Simulation summary

1. Cu2MoBr6(101) surface (space group C2/m): r2SCAN+rVV10 work function Φ 5.92 eV
2. CuBSeS (space group Cc): r2SCAN meta-GGA total magnetic moment per atom 0.00 Bohr magnetons per atom
3. KBrF4 (space group I4/mcm): r2SCAN+U ρ_calc 3.08 g/cm3, ΔE vs. competing phases -76 meV atom⁻¹
4. Ni3PdGe4(012) surface (space group P2_1/m), no spin: r2SCAN meta-GGA E_surf 1.22 J m⁻²
5. Ca3ZrO5(100) surface (space group I4/mcm): r2SCAN+rVV10 (remark: a learned potential puts a cut that couldn't be used 0.19 J/m² lower; the crystal distorts in a learned potential) EA (semi-local DFT) -0.25 eV, ionization energy (IE) calculated with a semilocal XC functional 2.89 eV
6. AgMg2GaS4(110) surface (space group Pmn2_1): r2SCAN meta-GGA E_vac − E_VBM 6.08 eV
7. MoCo (space group R-3m): r2SCAN meta-GGA compression modulus 228 GPa
8. Hf6C(11-21) surface (space group P-31m): r2SCAN meta-GGA work function Φ 3.88 eV